Simulation summary

An O atom (bonded to 1 Ga and 2 Zn; 3.24 Å from the defect) at an O vacancy holding one H (charge -1; as H on metal; the missing O was bonded to 4 Zn; nearest metals Zn at 1.6 Å, Zn at 1.7 Å, Zn at 1.7 Å, Zn at 2.2 Å and Zn at 3.5 Å) in amorphous Ga-Zn oxide (Ga:Zn = 1:5) was studied in LAK on r2SCAN geometries (remark: such values missed their lab check; a learned potential made the glass; metals trap two of the electrons, and in HSE06 such forms are almost never as stable as charge +1), where its ¹⁷O NMR quadrupolar coupling parameter C_Q equals 4.33 MHz.